1. Sr2Mg(CO3)3 (P31c, no. 159): hybrid DFT (HSE06) computed Eg^dir 6.76 eV
2. Cd3Se2S (Cmc21, no. 36): hybrid DFT (HSE06) computed Eg^dir 1.78 eV, computed Eg^SOC 1.68 eV
3. Sr2Sn (Pnma, no. 62): hybrid DFT (HSE06) computed Eg^dir 0.59 eV, computed Eg^SOC 0.56 eV
4. LiGe3SbTe5 (Cm, no. 8): hybrid DFT (HSE06) computed Eg^dir 0.95 eV
5. Mn3O4 (I41/amd): hybrid DFT (HSE06) computed Eg^dir 2.81 eV
6. Sr2ScF7 (P21/c, no. 14): hybrid DFT (HSE06) computed Eg^dir 9.05 eV
7. Ag2BeSnTe4 (I-4): hybrid DFT (HSE06) computed Eg^dir 1.16 eV
8. Na6CeO5 (Cmcm, no. 63): hybrid DFT (HSE06) computed Eg^dir 3.88 eV, computed Eg^SOC 3.80 eV